DFT results

r2SCAN predicts that tetragonal VLaO4 (1 0 1) in I41/amd (remark: on (101), next to La and O) has a barrier to splitting gaseous H2 in r2SCAN of 1.348 eV, a barrier to splitting adsorbed H2 in r2SCAN of 1.45 eV, a transition-state energy for splitting H2 in r2SCAN of 1.35 eV and an energy of H2's fragments side by side in r2SCAN of 1.26 eV.

r2SCAN gives tetragonal CuTlTe2 (0 0 1) in I-42d (remark: on the Te side of (001), nearest to Te) a barrier to splitting gaseous H2 in r2SCAN of 0.79 eV and a transition-state energy for splitting H2 in r2SCAN of 0.79 eV.

the study of a molecule's splitting in DFT (r²SCAN, on a path from the gas that only a learned potential relaxed) gives the (0001) surface of LaRh3 in R-3m (remark: on (0001)) a barrier to splitting gaseous H2 in r2SCAN of 0 eV.

the study of a molecule's splitting in DFT (r²SCAN, on a path from the gas that only a learned potential relaxed) gives the (0001) surface of Zr3ON in R-3 (remark: on (0001)) a barrier to splitting gaseous H2 in r2SCAN of 0 eV.